DFT results

## (010) Ba3Ge4 surface in Immm, 5.0 Å thick film
HSE06 results
calculated energy gap: 0.00 eV